At the r2SCAN meta-GGA level, the Zr-Nb-Mn-Al compound ZrNbMn₃Al [P3̄m1] shows a largest atom-resolved magnetic moment of 3.09 Bohr magnetons, a magnetization of 0.00 T, a magnitude of the spin polarization at the Fermi level of 0.00 % and an energy of the lowest non-ferromagnetic order relative to the ferromagnetic state of -128 meV per magnetic atom.